We ran HSE06 on Mg substituting for Tl (site 1 of 2) in FrTl3I4 (Cmmm) (1 in 12) (remark: doubtful: this method may have relaxed the cell to another structure than the given one) and found that its calculated largest energy gap near the Fermi level is 3.159 eV.
When Al$_{3}$Co$_{2}$Si (Fd$\bar{3}$m) is calculated with PBEsol, the VRH Poisson's ratio is 0.242.
When hafnium on the titanium site (site 1 of 2) in MoTi$_{2}$C$_{3}$ (Pnma) (substituted fraction x = 1/16) is calculated with PBEsol, the electronic density of states near the Fermi level (within about 0.4 eV) is 0.341 states/eV per atom.
We ran SevenNet-0 (machine-learned potential) on Cs2Rb2Na8AsP3 (Fmm2) (remark: doubtful: it relaxed to a cell whose proportions differ from the given one's by over 8%) and found that its G$_{VRH}$ is 8.86 GPa, its Young's modulus (Voigt–Reuss–Hill average) is 22.12 GPa, its Γ-point frequency of the computational cell's topmost phonon branch is 211.0 cm^-1, its energy relative to the composition-weighted average of CsRbNa$_{4}$As$_{2}$ and CsRbNa$_{4}$P$_{2}$ in their Pmm2 forms is 0.502 meV atom⁻¹, its VRH Poisson's ratio is 0.248 and its longitudinal wave velocity of the polycrystalline aggregate is 3.252 km/s.
We ran r2SCAN on gadolinium on the titanium site (site 2 of 2) in D024 Pd$_{3}$Ti (P6$_{3}$/mmc) (substituted fraction x = 1/12) and found that its substitution energy is -0.71 eV.
We ran r2SCAN on NiRh$_{4}$ (110) (I4/m) (film 12.5 angstroms in thickness) and found that its work function Φ is 4.71 eV.
When a sheet of CrI$_{3}$ (chromium(III) iodide) (R$\bar{3}$) (2L) is calculated with LDA, the conduction band minimum below the vacuum level is 4.97 eV.
We ran AM05 on AlCu$_{4}$WTi$_{2}$ (010) (P2$_{1}$/m) (film 8.4 angstroms in thickness) and found that its calculated band gap E$_{g}$ is 0.00 eV.
We ran LDA on a neutral copper vacancy (next to 1 Au, 1 Cu and 6 Sn) in Sn$_{6}$Cu$_{3}$Au$_{2}$Co (P3m1) (pure-element reservoirs, 36-atom supercell) (remark: doubtful: it includes the strain energy of another functional's geometry) and found that its defect formation enthalpy ΔH$_{f}$ is 0.51 eV.
When tin on the arsenic site (site 6 of 6) in Al$_{3}$GaB$_{2}$As$_{6}$ (P3m1) (substituted fraction x = 1/18) is calculated with PET-OMAD-S+D3(BJ) (machine-learned potential), the substitution energy is 1.68 eV.
When SnTa$_{2}$O$_{6}$ (010) (C2/m) (film 3.8 angstroms in thickness) is calculated with HISS, the calculated minimum direct band gap is 3.382 eV.
We ran HSE06 on silicon on the aluminum site (site 5 of 6) in Al$_{3}$N$_{2}$P (Cm) (substituted fraction x = 1/36) (remark: doubtful: the cell isn't fully relaxed) and found that its calculated largest energy gap near the Fermi level is 0.714 eV and its calculated HOMO-LUMO energy gap ΔE$_{HL}$ is 0.000 eV.